Calculated properties

We ran r2SCAN+rVV10 on CaRh (Pm-3m) and found that its net magnetization is 0.0 μB per atom. When MgCuSb (Pnma, no. 62) is calculated with DFT (r2SCAN), the calculated energy band gap is 0.0 eV. We ran DFT-PBE on the (1 1 0) face of gamma-TiAl and found that its surface energy γ is 1.6 J/m2. When sulvanite Cu3NbSe4 (P-43m) is calculated with DFT (r2SCAN), the V/N is 23 A^3/atom.